Computed values

r²SCAN and HSE06 predicts that BaCu2V2O8 (space group I-42d) (remark: signs depend on the cell's orientation) has a piezoelectric stress constant (e14) of 0.05 C m⁻² and a piezoelectric stress constant (e36) of -0.51 C m⁻².

r²SCAN+U and HSE06 gives La3YFe4O12 (space group Pm) (remark: signs depend on the cell's orientation) a piezoelectric stress constant (e11) of -0.43 C m⁻², a piezoelectric stress constant (e12) of -0.02 C m⁻², a piezoelectric stress constant (e13) of 0.20 C m⁻², a piezoelectric stress constant (e15) of 0.01 C m⁻², a piezoelectric stress constant (e24) of -0.19 C m⁻² and a piezoelectric stress constant (e26) of -0.20 C m⁻².

r²SCAN gives AgAuF6 (space group No. 149) (remark: signs depend on the cell's orientation) a piezoelectric stress constant (e14) of 0.14 C m⁻² and a piezoelectric stress constant (e22) of -0.08 C m⁻².

r²SCAN+rVV10 and r²SCAN gives Ag2AlScTe4 (space group No. 82) (remark: signs depend on the cell's orientation) a piezoelectric stress constant (e14) of 0.06 C m⁻², a piezoelectric stress constant (e15) of -0.04 C m⁻², a piezoelectric stress constant (e31) of -0.06 C m⁻² and a piezoelectric stress constant (e36) of -0.03 C m⁻².